First-principles data

Formula & Space group & Case & Functional & Total spin population on the N atoms [electrons] & Total spin population on the O atoms [electrons] & Total spin population on the Si atoms [electrons] \\
\hline
beta-Si3N4 & P63/m & vacancy of Si next to interstitial O, charge +3, spin 1/2, about C1 symmetry & HSE06 & 0.89 & 0.05 & 0.05 \\